First-principles data

Q: What does r2SCAN+rVV10 give for the reaction OH* + PhPO3H2 → C6H6O3P* + H2O (PhPO3H2 = phenylphosphonic acid) on SiOCH model surface of methylated a-SiO2 (2.8 Si-CH3/nm², 1.4 OH/nm²) (1.45 nm² periodic slab model) (remark: one patch of a glass that a learned potential made; the slab may have a lower form)?
A: The Bader charge of the reacting Si atom at the transition state is 3.36 e and the Bader charge of the reacting H atom at the transition state is 0.66 e.